DFT-LDA run on bilayer of GaSe-type GaInS2 (S-In-Ga-S from the bottom) on GaSe sliding from AbbA BaaB to AbbA CbbC stacking, stacking listed bottom to top, anions in uppercase, layers strained to a common in-plane lattice constant (remark: not checked against measurements) finished: peak interlayer shear stress (out of AbbA BaaB stacking) = 286 MPa
DFT-LDA run on a bilayer of GaSe-type GaInS2 (S-Ga-In-S from the bottom) sliding from AbbA BaaB to AbbA CbbC stacking, sites lettered from the bottom, anions in capitals (remark: not checked against measurements) finished: peak interlayer shear stress (out of AbbA BaaB stacking) = 305 MPa
DFT-LDA run on bilayer of HfSSe (Se-Hf-S from the bottom) on GaSe sliding from AbbA BcA to AbbA CaB stacking, stacking listed bottom to top, anions in uppercase, layers strained to a common in-plane lattice constant (remark: not checked against measurements) finished: peak interlayer shear stress (out of AbbA BcA stacking) = 418 MPa
DFT-LDA run on SnSe2-supported SnSSe layer (S-Sn-Se bottom to top) under the AbC AbC → AbC BcA sliding transition, stacking listed bottom to top, anions in uppercase, layers strained to a common in-plane lattice constant (remark: not checked against measurements) finished: peak interlayer shear stress out of AbC AbC stacking = 737 MPa
optB86b-vdW run on antiparallel bilayer of HfS2 on GaS sliding from AbbA BaC to AbbA CbA stacking, stacking listed bottom to top, anions in uppercase, layers strained to a common in-plane lattice constant (remark: not checked against measurements) finished: peak interlayer shear stress (out of AbbA CbA stacking) = 408 MPa
optB86b-vdW run on an antiparallel bilayer of GaS sliding from AbbA BaaB to AbbA CbbC stacking, sites lettered from the bottom, anions in capitals (remark: not checked against measurements) finished: peak interlayer shear stress (out of AbbA CbbC stacking) = 298 MPa